Calculated properties

SH,H-co-terminated Ge(100)-(2×1), one SH and one H per dimer, with same-side placement of every SH in the row, etch step (*Ge)2(*GeH)Ge(SH) + H2O(g) → (*Ge)(*GeH)Ge(OH)(SH) + *GeH (H2O breaking the Ge-Ge back bond), the site Ge atom begins bonded to S at 2.26 Å and to Ge at 2.45, 2.46, 2.50 Å, 1.28 nm² lateral cell by r2SCAN+rVV10 => bond distance of the new Ge–O bond in the final state 1.80 angstrom, bond distance of the new Ge–H bond in the final state 1.53 angstrom
gaseous LaMeCl2, name: dichloro(methyl)lanthanum by binary-encounter-Bethe (BEB) theory on G0W0 levels//ωB97X-D3(BJ) (remark: not checked against measurements) => total electron-impact ionization cross section at 70 eV 16.6 Å², total electron-impact ionization cross section at 100 eV 15.7 Å², total electron-impact ionization cross section at 200 eV 12.0 Å², total electron-impact ionization cross section at 500 eV 6.78 Å², total electron-impact ionization cross section at 1000 eV 4.05 Å²
GaF₃(011̄2) carrying one additional GaF₃ formula unit, reaction Ga* + 3 F* + 3 SiBr4(g) → GaBr3(g) + 3 SiFBr3(g) at the added Ga atom (originally bonded to 6 F), simulation cell with a 2.01 nm² cross-section parallel to the surface by rev-vdW-DF2//r2SCAN+rVV10 (remark: r2SCAN+rVV10 missed its lab check on which materials etch) => overall energy of reaction per atom etched -0.81 eV
baddeleyite (ZrO₂), Sc–C defect pair (Sc_Zr–C_O), charge +1, spin 1, on the O site with 3 Zr at a mean 2.09 Å, about C1 symmetry, nucleus: Sc with 6 O at 2.03 to 2.22 Å and 1 C at 2.37 Å, part of the defect, 2.37 Å from the atom with the most spin by PBEsol on HSE06 geometries => spin density integrated over the atom's Voronoi cell 0.089 electrons
amorphous In-Ga-Zn oxide (In:Ga:Zn = 2:3:1), Ga atom (bonded to 4 O; 2.30 Å from the defect) at interstitial H (charge -1; as a hydroxyl; nearest metals Ga at 2.3 Å, In at 2.8 Å, In at 2.8 Å, In at 2.9 Å and Ga at 2.9 Å) by LAK on r2SCAN geometries (remark: such values missed their lab check; a learned potential made the glass; metals trap two of the electrons, and in HSE06 such forms are almost never as stable as charge +1; includes a lasting rearrangement of the glass) => quadrupole interaction constant C_Q of the ⁷¹Ga nucleus -14.9 MHz
rutile GeO2 (space group P42/mnm), Cr on Ge's site, in its lowest form at each charge by HSE06 (remark: the supercell may bias an open shell's anisotropy; not checked against measurements) => ΔEf (q = +1, EF = E_VBM) at a hydrostatic volume change ΔV/V0 = -1.5% -9 meV, ΔEf (q = +1, EF = E_VBM) at a hydrostatic volume change ΔV/V0 = +1.5% 6 meV, E_form(ε_biax = -2%) − E_form(ε_biax = 0), (001) plane, q = +1, EF = EV -41 meV, E_form(ε_biax = +2%) − E_form(ε_biax = 0), (001) plane, q = +1, EF = EV -19 meV, strain-induced shift in formation energy for charge state q = +1 with EF at the valence band maximum, uniaxial stress along [100], ε = -1% -9 meV, strain-induced shift in formation energy for charge state q = +1 with EF at the valence band maximum, uniaxial stress along [100], ε = +1% -6 meV
elementary step SiH₂I₂* → SiH₂I* + I* on RuSi(110) (CsCl structure, Ru/Si termination) precovered with 14.4 Si nm⁻², 0.97 nm² of surface per periodic cell by rev-vdW-DF2 => breaking Si-I bond distance at the TS 2.65 angstrom, ν_imag of the transition state (magnitude, slab frozen) 124 cm-1, net Bader charge of the adsorbate at the transition state -0.21 e, ZPE correction to the forward barrier -0.03 eV
reaction SiH2Cl2* → SiH2Cl* + Cl* on Si-terminated CoSi2(111) precovered with 2.7 Me-amd per nm², 1.49 nm² cell, Me-amd: N,N'-dimethylacetamidinate by harmonic transition-state theory on r2SCAN+rVV10//rev-vdW-DF2 (remark: the same calculation in rev-vdW-DF2 missed its lab check on clean surfaces' barriers; the layer has a lower arrangement that the search missed; the barrier may be too low, as DFT didn't follow the whole path) => log10 k_fwd (s⁻¹) at 200 °C 10.1, log10 k_fwd (s⁻¹) at 300 °C 10.4, log10 k_fwd (s⁻¹) at 400 °C 10.7